{"compound": "beryllium silicon nitride (BeSiN₂)", "space_group": "Pca2₁", "system": "Cu interstitial", "method": "r2SCAN, against HSE06's band edges", "donor level below the CBM [eV]": 0.66, "distance of the deepest charge transition level from the closer band edge [eV]": 2.04, "acceptor ionization energy ΔEA from the valence band edge [eV]": 5.37}
{"compound": "La₃ScO₆", "space_group": "R3̄", "system": "H interstitial", "method": "r2SCAN, against HSE06's band edges", "donor level below the CBM [eV]": 2.20, "distance of the deepest charge transition level from the closer band edge [eV]": 2.20, "acceptor ionization energy ΔEA from the valence band edge [eV]": 3.44, "defect formation energy of the +1 hydrogen interstitial at the valence band edge with respect to gaseous H₂ [eV]": -1.92}